Crystal & Case & Functional & Remark & Core-level C 1s binding energy (from the vacuum level of the adsorbate-free surface, calibrated to one measured line) [eV] \\
\hline
silanol-terminated α-quartz SiO$_2$(0001) slab (geminal SiOH: 9.7 nm⁻²) & C atom (in C6H20AlN3; bonded to 3 H and N; C-N 1.45 Å) of reacted Al(NMe2)3 (turned into C6H20AlN3 (with H2 from the slab, on O)), coverage = 0.70/nm2 & PBEsol ΔSCF on r2SCAN+rVV10 geometries & its lab check passed, but had no case like this; other products may be lower & 291.12 \\
bare monoclinic HfO2(001) & C atom (bonded to H and 3 F) of intact adsorbed CHF3, coverage 0.95 per nm² & PBEsol ΔSCF on r2SCAN+rVV10 geometries & its lab check passed, but had no case like this; the surface is metastable, as it has a lower form; a bond of the surface opens; less sure, as electrons probably drifted into a level that the hole pulls down & 298.76 \\